DFT results

hybrid DFT (HSE06) predicts that C on N's site next to C on N's site in h-BN (P63/mmc) (at the measured lattice, charge -1, spin 1/2, about C2v symmetry, nucleus: B with 2 N at 1.45 to 1.46 Å and 1 C at 1.48 Å, 1.48 Å from the atom with the most spin, mean of 2 alike) has an e²qQ/h for ¹¹B of 4.05 MHz, an asymmetry of the EFG tensor of 0.46, a site spin magnetisation (Voronoi-cell integration) of 0.040 electrons, a net s-electron spin within the atom's projector augmented-wave sphere of -0.001 electrons and a p-orbital spin population in the atom's PAW sphere of 0.013 electrons.